According to DFT (r2SCAN), the (11-20) surface of LuCuSi (P63/mmc) (6.1 Å film) has a work function of 4.40 eV. According to r2SCAN+rVV10, the (001) surface of Nb3Al2C (P4132) (3.5 Å film) (remark: doubtful) has a work function of 3.93 eV. At the hybrid DFT (HSE06) level, a (110) thin film of ScZrPtPd (≈9 Å thick, Pd → Cu substitution at the outermost Pd sites) shows a work function of 3.52 eV. According to HSE12, the (100) surface of IrCuZnGa (I-4m2) (9.5 Å film) has a work function of 4.46 eV. At the DFT (PBEsol) level, the orthorhombic TiCo(001) surface (Cmcm) (film 6.0 angstroms in thickness) shows a work function of 4.39 eV. According to hybrid DFT (HSE06), a (10-10) film of Mg6La2Ge3 (about 7 Å thick (on the ordered crystal's own axes), with Si for the outermost Ge) has a work function of 3.75 eV. At the DFT (r2SCAN) level, the (110) surface of Sc6N5 (C2/m) (4.5 Å film) shows a work function of 3.02 eV. At the r2SCAN-L level, a substitutional iodine impurity at the tellurium site (next to 3 Cu and 2 Ti) in a sheet of Cu2TiTe3 (16.7% I-doped) (remark: doubtful) shows a work function of 3.96 eV. At the optB88-vdW level, a (100) thin film of BaNi2Si (slab thickness of about 10 Å) shows a work function of 2.95 eV. According to hybrid DFT (HSE06), the cubic YRhSb(110) surface (F-43m) (film 11.4 angstroms in thickness) has a work function of 3.64 eV. According to MGGAC, the orthorhombic CaCu2In(001) surface (Pmma) (film 14.3 angstroms in thickness) has a work function of 3.62 eV. According to WC, the orthorhombic BaHg2(110) surface (Imma) (film 10.8 angstroms in thickness) has a work function of 1.60 eV. According to hybrid DFT (HSE06), the cubic BaPtGa(001) surface (P2_13) (film 13.6 angstroms in thickness) has a work function of 2.88 eV. At the r2SCAN+SOC level, the tetragonal BaPt4In6(001) surface (I-42m) (film 14.9 angstroms in thickness) shows a work function of 4.02 eV. According to DFT (PBEsol), the orthorhombic MgScGa(001) surface (Pnma) (film 4.1 angstroms in thickness) has a work function of 3.64 eV. At the DFT (r2SCAN) level, the tetragonal Mg5NiZn4(110) surface (P4/mmm) (film 4.5 angstroms in thickness) (remark: doubtful: the cells may differ in a second way, such as a distortion that only some of them made, so their differences needn't come from the stated change) shows a work function of 3.70 eV. At the HISS level, a (001) thin film of YPt4Ge (≈14-Å-thick layer with the outermost Y substituted by La, indices in the ordered crystal's lattice basis) shows a work function of 3.25 eV. At the optPBE-vdW level, the rhombohedral SrAgIn2(11-20) surface (R-3m) (film 9.3 angstroms in thickness) shows a work function of 3.87 eV. According to DFT (LDA), the rhombohedral BaPdAg2(11-20) surface (R-3m) (film 9.3 angstroms in thickness) has a work function of 3.33 eV. At the DFT (LDA) level, the tetragonal HfRhPtIn(100) surface (I-4m2) (film 8.4 angstroms in thickness) shows a work function of 4.26 eV. According to DFT (r2SCAN), the cubic VMnRuZn(110) surface (F-43m) (film 6.2 angstroms in thickness) (remark: doubtful) has a work function of 4.58 eV. According to hybrid DFT (HSE06), the tetragonal W2CoPt(100) surface (I4/mmm) (film 7.5 angstroms in thickness) has a work function of 4.63 eV. According to DFT (r2SCAN), the tetragonal SrRuZnP(101) surface (P4/nmm) (film 11.1 angstroms in thickness) has a work function of 3.57 eV. According to SOGGA, the tetragonal Sc2Sb(101) surface (P4/nmm) (film 14.7 angstroms in thickness) has a work function of 2.68 eV. At the r2SCAN+SOC level, the (001) surface of Zr2MoGe6 (C222) (6.9 Å film) shows a work function of 3.62 eV. At the DFT (PBEsol) level, the monoclinic Ga2PSb(010) surface (C2/m) (film 5.5 angstroms in thickness) shows a work function of 4.19 eV. At the DFT (r2SCAN) level, the (110) surface of TaMo (I4/mmm) (4.8 Å film) shows a work function of 3.65 eV. At the hybrid DFT (HSE06) level, the rhombohedral Y3C2(11-20) surface (R-3m) (film 9.0 angstroms in thickness) shows a work function of 2.55 eV. According to PBEsol+D3(BJ), a (100) film of Sr2ZnPAs (about 14 Å thick (on the ordered crystal's own axes), with Bi for the outermost P) has a work function of 3.39 eV. According to DFT (PBEsol), the monoclinic FePtNi(100) surface (C2) (film 8.5 angstroms in thickness) has a work function of 5.14 eV. According to DFT (r2SCAN), the orthorhombic Ta5Cr(010) surface (Cmmm) (film 13.6 angstroms in thickness) has a work function of 4.82 eV. According to mBEEF, the tetragonal WMoAl2(110) surface (P4mm) (film 9.1 angstroms in thickness) has a work function of 4.52 eV.